Simulation summary

beta-HfMo2O8 (C2/c), +2% biaxial strain in the (001) plane
functional: HSE06@PBE
computed smallest direct gap: 4.709 eV

GaN, in the AlN lattice
functional: LAK
computed smallest direct gap: 3.347 eV
measured: unstrained GaN (2H, P63mc): band gap = 3.44 eV (direct)